Formula & Case & Theory & d(C_ads–Co_surf), shortest [Å] & d(H_ads–Co_surf), shortest [Å] & Longest C-C bond length in the adsorbate [Å] & Internal C-H bond length of the adsorbate [Å] \\
\hline
1,3-CHD(ads) on Co(0001) & chd: 1,3-cyclohexadiene & rev-vdW-DF2 & 2.00 & 1.83 & 1.53 & 1.14 \\